First-principles data

As8Te3 (R-3m, rhombohedral) was studied in r2SCAN+rVV10, where its shear elastic modulus equals 27 GPa and its Young modulus equals 65 GPa. Within r2SCAN+rVV10, PtRu11O48 (C2) is found to have a shear elastic modulus of 12 GPa and a Young modulus of 28 GPa.